Simulation summary

When V_Ti in anatase (titanium(IV) oxide) (total magnetization (μB): 1 for q = -1, 0 for q = -2, metastable minimum for q = -1) is calculated with HSE06 (remark: one charge is never the lowest (negative U); the carrier changes its orbital on the way; such barriers missed their lab check, and real ones can be far lower), the classical activation energy for electron capture at charge -1, from the CC diagram is 0.00 eV and the electron capture barrier from Marcus theory (initial charge state -1) is 0.00 eV. When V_O-V_O in α-aluminum(III) oxide [R-3c] (M_tot = 0 μ_B at q = 0, M_tot = 1 μ_B at q = -1) is calculated with HSE06 (remark: such barriers missed their lab check, and real ones can be far lower), the classical activation energy for electron capture at charge 0, from the CC diagram is 0.00 eV and the electron capture barrier from Marcus theory (initial charge state 0) is 0.01 eV. When V_Y in cubic yttrium sesquioxide [Ia-3] (at the Y site with 6 O neighbors (average distance 2.28 Å), spin moment 1 μB in the 0 charge state and 0 μB in the -1 charge state) is calculated with DD-r2SCAN (remark: one charge is never the lowest (negative U); such barriers missed their lab check, and real ones can be far lower), the classical activation energy for electron capture at charge 0, from the CC diagram is 1.03 eV and the electron capture barrier from Marcus theory (initial charge state 0) is 0.91 eV. When H_i-Y_Hf in monoclinic hafnium(IV) oxide (total magnetization (μB): 1 for q = -1, 0 for q = -2, metastable minimum for q = -1) is calculated with DD-r2SCAN (remark: one charge is never the lowest (negative U); the pair isn't bound at some charges; such barriers missed their lab check, and real ones can be far lower), the classical activation energy for electron capture at charge -1, from the CC diagram is 0.24 eV and the electron capture barrier from Marcus theory (initial charge state -1) is 0.22 eV.